Co₂Ni₅Pt (No. 71) | r2SCAN | magnetization: 0.99 T | Fermi-level spin polarization: -72 %
CsBaPuCl₆ (No. 163) | r2SCAN+U | ⟨q_Bader⟩(Cs): 0.90 e | ⟨q_Bader⟩(Ba): 1.63 e | ⟨q_Bader⟩(Pu): 2.07 e | ⟨q_Bader⟩(Cl): -0.77 e
α-BaZn₂As₂ (No. 62) | r2SCAN | CBM effective mass: 0.34 m_e
C14H26NiO6 (P-1) | r2SCAN+rVV10 | bulk modulus K: 13 GPa
Hf3S (Cmcm) | r2SCAN | maximum ρλ over the transport axes: 27.1 ×10⁻¹⁶ Ω m²
CaPd4Zn2 (Fmmm) | r2SCAN | main component V_zz of the EFG tensor at Ca: 2.01 ×10²¹ V/m² | (V_xx − V_yy)/V_zz at the Ca site: 0.79 | magnitude of e²qQ/h at the Ca site: 1.99 MHz | highest Ca NQR frequency: 0.398 MHz | main component V_zz of the EFG tensor at Zn: -5.83 ×10²¹ V/m² | (V_xx − V_yy)/V_zz at the Zn site: 0.03
RbMnZrF₇ (No. 63) | HSE06 | calculated E_g: 6.01 eV
C₂H₈B₂F₆LiNO (No. 63) | r2SCAN+rVV10 | Pugh ratio (K/G): 1.69 | v_l: 4.29 km s⁻¹ | transverse speed of sound: 2.47 km s⁻¹ | Debye-averaged speed of sound: 2.74 km s⁻¹ | Debye temperature (Θ_D): 393 K | minimum phonon thermal conductivity: 1.2 W m⁻¹ K⁻¹
C₁₅H₁₈O₅ (No. 4) | r2SCAN+rVV10 | m_e*[010]: 12 m_e | electron effective mass at 2° from [101]: 16 m_e
ZrTi₂Ni₂ (No. 127) | r2SCAN | main component V_zz of the EFG tensor at Zr: 12.8 ×10²¹ V/m² | (V_xx − V_yy)/V_zz at the Zr site: 0.00 | magnitude of e²qQ/h at the Zr site: 54.6 MHz | highest Zr NQR frequency: 16.4 MHz | main component V_zz of the EFG tensor at Ti: 1.85 ×10²¹ V/m² | (V_xx − V_yy)/V_zz at the Ti site: 0.92
Co₅Ir (No. 59) | r2SCAN | V/N: 11.6 Å³ per atom
CaFe₄(PO₄)₄ (No. 1) | r2SCAN+U | main component V_zz of the EFG tensor at Ca: 5.42 ×10²¹ V/m² | (V_xx − V_yy)/V_zz at the Ca site: 0.57 | magnitude of e²qQ/h at the Ca site: 5.35 MHz | highest Ca NQR frequency: 1.11 MHz
Sc₅CuAu₄ (No. 123) | r2SCAN | bulk modulus K: 112 GPa
K3TiO3(NH2) (P-1) | HSE06 | calculated min. direct gap: 5.31 eV | calculated E_g (with SOC): 5.30 eV
Co₃Ni₂Ir₂ (No. 12) | r2SCAN | electronic DOS at the Fermi energy: 0.91 per eV per atom
Zr₂AuAl₂ (No. 127) | r2SCAN | elastic constant C11: 225 GPa | elastic constant C12: 95.7 GPa | elastic constant C13: 77.0 GPa | elastic constant C33: 197 GPa | elastic constant C44: 109 GPa | elastic constant C66: 87.8 GPa
Mg2Al3TiS8 (R-3m) | r2SCAN | bulk modulus K: 86 GPa
Fr₂AgNiF₆ (No. 139) | r2SCAN+U shifted to the HSE06 gap | n(0): 1.96 | electronic part of the relative permittivity (ε_el): 3.82 | index of refraction n for 589 nm light: 2.55 | zero-frequency electronic birefringence Δn(0): 0.412 | double refraction for 589 nm light: 1.170 | threshold energy for direct absorption of 1 per micrometer: 1.89 eV
SrAu2(SO4)4 (Fddd) | r2SCAN shifted to the HSE06 gap | threshold energy for direct absorption of 1 per micrometer: 3.71 eV | calculated absorption threshold measured from the band-gap energy: 0.21 eV | threshold energy for direct absorption of 10 per micrometer: 3.85 eV | direct absorption coefficient at 589 nm: 0.00 per μm | limiting efficiency of a 0.5-micrometre-thick solar cell based on the direct absorption spectrum: 0.5 %
Sr₃Rh₂Zn (No. 167) | r2SCAN | n(Rh 4d) per atom summed over filled states: 9.0 | centroid of the occupied Rh 4d PDOS (E_F = 0): -1.68 eV | n(Zn 3d) per atom summed over filled states: 10 | centroid of the occupied Zn 3d PDOS (E_F = 0): -7.17 eV
Ca₂Pd₅Zn₂In (No. 127) | r2SCAN | distance between the nearest palladium and zinc atoms: 2.51 Å | distance between the nearest calcium and zinc atoms: 2.80 Å | distance between the nearest palladium and indium atoms: 2.82 Å
Sr6Ni5O15 (R32) | r2SCAN+U | CBM effective mass: 5.00 m_e
CaLa₃In₄ (No. 123) | r2SCAN | bare Drude plasma energy: 3.28 eV | lowest principal unscreened plasma frequency: 2.95 eV | energy of the lowest plasmon mode: 11.52 eV | plasmonic quality factor −ε_1/ε_2 at 633 nm: 0.26 | solar energy absorption of an opaque layer: 40 % | visible light transmission (VLT) through a 10 nm film: 22 %
NaRhF₅ (No. 15) | r2SCAN | distance between the nearest rhodium and fluorine atoms: 1.88 Å | distance between the nearest sodium and fluorine atoms: 2.23 Å
Ti₂VPt (No. 131) | r2SCAN | CIE L*: 84 | a* coordinate in CIELAB color space: 1 | yellowness (b*): 6 | chroma (C*_ab): 6
ErMgSn (No. 139) | r2SCAN | maximum ρλ over the transport axes: 55.2 ×10⁻¹⁶ Ω m²
Cu₅Mn₂O₂(PO₄)₄ (No. 5) | r2SCAN+U shifted to the HSE06 gap | n(0): 1.93 | electronic part of the relative permittivity (ε_el): 3.72 | index of refraction n for 589 nm light: 2.04 | zero-frequency electronic birefringence Δn(0): 0.149 | double refraction for 589 nm light: 0.197 | threshold energy for direct absorption of 1 per micrometer: 2.48 eV
CaMgZn₁₁ (No. 12) | r2SCAN | bulk modulus K: 73 GPa
Y₃CoO₆ (No. 36) | HSE06 | calculated min. direct gap: 3.31 eV
MgHg₂S₃ (No. 36) | r2SCAN+rVV10 | CBM effective mass: 0.16 m_e
HfZr3S8 (R-3m) | r2SCAN+rVV10 | CBM effective mass: 0.61 m_e
sodium stannate trihydrate (No. 148) | r2SCAN+rVV10 | conduction-band effective mass parallel to the ab plane: 0.44 m_e | c-axis electron effective mass: 0.49 m_e